Computed values

r²SCAN run on amorphous InGaZnO_x (In/Ga/Zn molar ratio 3/1/1), In atom (bonded to 5 O; to 6 O without the defect; 3.93 Å from the defect) at an O vacancy holding one H (charge -1; as H on metal; the missing O was bonded to 3 In and 1 Ga; nearest metals Ga at 1.6 Å, In at 1.8 Å, In at 2.3 Å, In at 2.7 Å and In at 3.4 Å) (remark: not checked against measurements; a learned potential made the glass; metals trap two of the electrons, and in HSE06 such forms are almost never as stable as charge +1; without the cell's charged background, about 0.2 eV higher per unit of positive charge; with the core hole its sign may differ) finished: initial-state In 1s binding-energy shift (relative to its element's mean in the defect-free film) = 0.23 eV, initial-state In 1s binding-energy shift (relative to the same atom without the defect) = 0.00 eV
transition-state theory on r2SCAN+rVV10 run on compacted SiO2 glass, reaction Si-O + HCl → Si-Cl + H-O of one molecule with one Si-O bond, attack on the Si of an SiO4 unit at one 1.64 Å bond chosen for a low saddle point, leaving O shared by 2 Si with a bridging angle of 133° (remark: not checked against measurements; the glass is a bond-switching model; may be several orders of magnitude too high; rough, as the saddle's unstable mode wasn't resolved; a higher saddle may lie on the way; no tunnelling or back reaction) finished: log10 of the rate constant in s⁻¹ (once the molecule is beside the bond, 25 °C) = 1.7, log10 of the rate per bond in s⁻¹ (in equilibrium with the gas at 1 bar, 25 °C) = -6.3
DD-RSH-CAM run on MgZnSe2 (space group P-4m2), sodium atom occupying a magnesium lattice site, atomically ordered alloy (remark: this method missed its lab check) finished: transition level above valence band (+1/-1) = 0.84 eV, transition level below conduction band (+1/-1) = 2.91 eV
r²SCAN run on regular As-As bond with an added Cl atom near the Al2O3/As-terminated In0.5Ga0.5As(001) interface, depth 1.2 Å in the In0.5Ga0.5As, upper As-terminated (001) face against Al2O3, interface 1 (remark: one site in one model; the passivant doesn't stay bonded at the defect; includes a wider rearrangement of the stack; not checked against measurements) finished: binding energy (positive if bound) relative to a free Cl atom (charge 0 before and after) = 3.13 eV, binding energy (positive if bound) relative to a free Cl atom (Fermi level at the VBM of In0.5Ga0.5As) = 3.17 eV, binding energy (positive if bound) relative to a free Cl atom (Fermi level at mid-gap of In0.5Ga0.5As) = 3.26 eV, binding energy (positive if bound) relative to a free Cl atom (Fermi level at the CBM of In0.5Ga0.5As) = 3.36 eV
DLPNO-CCSD(T)/CBS//B3LYP-D4 plus ωB97M-V/SMD solvation run on Ge-H bond cleavage in GeH3-H by HF in the presence of H3O⁺ in water, direct reaction with 1 M pre-associated etchant without forming an adduct, 3 extra explicit solvent waters (remark: this method missed its lab check) finished: Gibbs energy of the reactant complex relative to the separated reactants (25 °C) = 29.1 kJ/mol, Gibbs energy of the transition state relative to the separated reactants (Ge-F forms, Ge-H breaks and 3 H transfers, 25 °C) = 147.5 kJ/mol, Gibbs energy of the product complex relative to the separated reactants (25 °C) = 9.4 kJ/mol
HSE06 run on bixbyite indium oxide, hydrogen–carbon complex (H_i–C_O), μ_tot(q = +3) = 0 μB, μ_tot(q = +2) = 1 μB, q = +3 in a metastable atomic configuration (remark: it has rearranged away from the named sites; one charge is never the lowest (negative U); such values missed their lab check) finished: relaxation energy (charge +3, from the geometry of charge +2) = 1.19 eV, Huang Rhys factor (charge +3, from the geometry of charge +2) = 48, effective phonon energy (charge +3, along the +3/+2 configuration coordinate) = 22 meV, effective phonon energy (charge +2, along the +3/+2 configuration coordinate) = 28 meV
LAK on r2SCAN geometries run on amorphous indium zinc oxide with an atomic In:Zn ratio of 1:3, Zn atom (bonded to 3 O; to 4 O without the defect; 3.04 Å from the defect) at interstitial H (charge -1; as a hydroxyl; nearest metals Zn at 2.4 Å, Zn at 2.9 Å, In at 2.9 Å, Zn at 2.9 Å and In at 3.0 Å) (remark: such values missed their lab check; a learned potential made the glass; it may ionize in a larger cell; metals trap two of the electrons, and in HSE06 such forms are almost never as stable as charge +1; includes a lasting rearrangement of the glass) finished: quadrupole coupling C_Q of ⁶⁷Zn = 53.4 MHz
r²SCAN run on amorphous InGaZnO_x (In/Ga/Zn molar ratio 1/1/4), Zn atom (bonded to 4 O; 4.00 Å from the defect) at interstitial H (charge -1; as H on metal; nearest metals Zn at 1.6 Å, Zn at 1.7 Å, In at 2.9 Å, In at 2.9 Å and Zn at 3.0 Å) (remark: not checked against measurements; a learned potential made the glass; usually not the lowest form at this charge; without the cell's charged background, about 0.2 eV higher per unit of positive charge; with the core hole its sign may differ) finished: initial-state Zn 1s binding-energy shift (relative to its element's mean in the defect-free film) = -0.11 eV, initial-state Zn 1s binding-energy shift (relative to the same atom without the defect) = -0.11 eV